compound & symmetry & case & theory & remark & result \\
\hline
m-ZrO2 (space group P21/c) with substitutional Al at 3.12% of cation sites and H at 1.56% of anion sites & - & fully relaxed Zr31AlO63H supercell, one special quasi-random structure & DFT-LDA & not checked against measurements & ΔE relative to the polar Pca2_1 phase -33.3 meV per formula unit \\
isolated slab of 12 cation layers cleaved from bulk α-Al2O3 (corundum, R-3c) along the (10-10) plane & - & indices referred to a 4.8 × 4.8 × 13.0 Å cell, 2 × (2 N substituting for 3 O) per 62 Å² surface cell on each side & PBEsol on r2SCAN+rVV10 geometries & not checked against measurements & specific surface energy (mean of both faces, relative to the crystal and free NH3 and H2O at 0 K) 5.23 J/m2; energy of formation from bulk α-phase (corundum, R-3c), free NH3 and free H2O at 0 K 837.2 meV per cation; E_sub per 2 N replacing 3 O (bare film reference, NH3 source, H2O by-product, negative if favorable) 5.636 eV; magnitude of the vacuum-level step across the film 0.00 eV \\
hexagonal La2O3 & P-3m1 & Ge on La's site next to N on O's site, charge 0, on the O site with 4 La at 2.37 to 2.45 Å, atom: Ge with 1 N at 1.80 Å and 3 O at 1.81 to 1.87 Å, part of the defect & PBEsol ΔSCF on r2SCAN geometries & such values missed their lab check & Ge 2p core-level shift with respect to Ge_La in the +1 charge state -0.70 eV \\
4H-SiC & P63mc, #186 & (Ti(Si)–P(C)) defect complex, 4H polytype, charge 0, spin 1/2, on the quasi-cubic site of C and the quasi-cubic site of Si, about Cs symmetry, nucleus: Ti with 4 C at 1.97 to 2.40 Å, 1 P at 2.36 Å and 1 Si at 2.63 Å, part of the defect and with the most spin & DD-PBE0 on HSE06 geometries & not checked against measurements; not fully relaxed & ⁴⁷Ti quadrupolar coupling constant -20.0 MHz \\
Cs single atom on defective free-standing 1H-MoSe2 monolayer with a four-atom vacancy (1 Mo + 3 neighbouring Se) cut from the upper side & - & - & rev-vdW-DF2 on r2SCAN+rVV10 geometries & not checked against measurements & crossing barrier from the upper face to the lower face, with the landed adatom as initial state 4.01 eV; activation energy for passing through the sheet from below, starting from the landing site 3.93 eV \\
low-quartz SiO2 (0001) surface capped with F at 9.7 atoms per nm² & - & etch step (*O)2SiF2 + H(g) → (*O)SiHF2 + *O• (H• breaking the Si-O back bond, from the Si side), periodic slab with a lateral area of 1.44 nm² & transition-state theory on HSE06-D3(BJ)//r2SCAN+rVV10 with a ωB97M-V cluster correction & r2SCAN+rVV10 missed its lab check on barriers; a lower path may exist; semilocal DFT tends to lower or remove radicals' barriers & log10(r/s⁻¹) for barrier crossing per vacant site from the gas at 1 Torr and 25 °C -39.9; log10(r/s⁻¹) for barrier crossing per vacant site from the gas at 1 Torr and 250 °C -20.4; log10(r/s⁻¹) for barrier crossing per vacant site from the gas at 1 Torr and 600 °C -10.1 \\
Fe_Pt point defect in suspended monolayer 1T-PtS2 & - & - & rev-vdW-DF2 & such values missed their lab check & E(+1/0) - E_VBM 0.02 eV; E_CBM - E(+1/0) 1.74 eV; ε(+1/0) − E_vac -6.54 eV; E(0/−1) - E_VBM 1.25 eV; E_CBM - E(0/−1) 0.51 eV; ε(0/-1) − E_vac -5.31 eV \\
strained Si pseudomorphic on Si0.75Ge0.25(001) & - & Si atom (bonded to 4 Si at 2.36 to 2.37 Å; 2.9 Å from the defect's centre; 2.0 Å into the Si from the interface) at interstitial H (charge -1; 1.9 Å into the Si from the interface) in a stack & HSE06 ΔSCF & atoms' shifts narrowly missed their lab check; one small model of the interface; the frozen core made Si's shifts 12% too large in test molecules; includes this model's interface dipole & Si 2p CLS vs. the mean BE in the defect-free Si0.75Ge0.25 interior -0.29 eV \\
amorphous In-Ga-Zn-O (In:Ga:Zn = 3:2:1) & - & O atom (bonded to 4 In at 2.09 to 2.36 Å), quenched sample no. 5, free of defects & HSE06 on r2SCAN geometries & such values missed their lab check; a learned potential made the glass & ¹⁷O quadrupolar coupling constant C_Q 1.49 MHz \\
wurtzite GaN & P63mc & B on Ga's site next to Mn on Ga's site, charge -1, C1 symmetry, atom: the defect's B, with 4 N as neighbours & r2SCAN meta-GGA & - & maximum eigenvalue of the atom's 3×3 on-site Hessian block (all other atoms frozen) 19.5 eV/Å²; intermediate principal value of the onsite force-constant tensor Φ_ii (all other atoms clamped) 14.6 eV/Å²; minimum principal value of the onsite force-constant tensor Φ_ii (all other atoms clamped) 13.7 eV/Å² \\
argutite (GeO2) & - & Cu(Ge), charge -2, spin 1/2, about C2h symmetry, nucleus: O with 3 Ge at 1.87 to 1.90 Å, 4.44 Å from the atom with the most spin, mean of 4 alike & HSE06 hybrid DFT & - & ¹⁷O Fermi contact term -1.39 MHz; electron–nuclear dipolar coupling constant T for ¹⁷O (A∥ = A_iso + 2T) -0.51 MHz; quadrupolar coupling constant χ of oxygen-17 8.19 MHz; η_Q 0.15; net spin within the atom's Voronoi cell 0.002 electrons; N_p↑ − N_p↓ in the atom's PAW sphere 0.002 electrons \\
TS1 (Al(OH)F(H2O)-NHAl(OH)2(H2O) + H3PO4, Al–N cleavage, AlN cluster model, aq.) & - & 3 further explicit waters, etchant at 1 mol/L, a path on which the metal first binds the new group; at this point: Al-O forms & ωB97M-V/SMD//B3LYP-D4 & - & Wiberg bond index of the Al–N bond to the leaving group 0.47; IAO net charge q(Al) of the central atom 1.52 e; leaving N atom charge (IAO) -1.04 e; Wiberg index of the developing Al···O bond 0.15 \\